cubic SrZrO3 (100) covered by hexagonal Ru (10-10) | r2SCAN+rVV10 | shortest distance across 2.07 Å | interface dipole 1.49 eV
P42/mnm RuO2(100) on P42/mnm TiO2(110), fit 4 | r2SCAN+rVV10 | shortest distance across 2.31 Å | interface dipole 0.421 eV